DFT results

With DFT-HSE06, we obtain for the Al(Zr) defect in monoclinic ZrO2 (P21/c) (charge 0, spin 1/2, about C1 symmetry, nucleus: Zr with 7 O at 2.04 to 2.30 Å, 4.77 Å from the atom with the most spin) (remark: a lower, rearranged state exists; the isotropic part lacks core polarization) a ⁹¹Zr anisotropic hyperfine coupling constant b (A∥ = a + 2b) of -0.50 MHz.
Calculations on the O(i) defect in HfZrO4 (Pc) (polar orthorhombic phase, Hf and Zr in alternate (001) planes, charge +1, spin 1/2, about C1 symmetry, nucleus: Zr with 7 O at 2.03 to 2.28 Å, 4.57 Å from the atom with the most spin) with r2SCAN on HSE06 geometries (remark: this charge is never the stable one; the isotropic part lacks core polarization; in a test radical the isotropic part was over 25% off the all-electron value) yield a ⁹¹Zr anisotropic hyperfine coupling constant b (A∥ = a + 2b) of -0.92 MHz.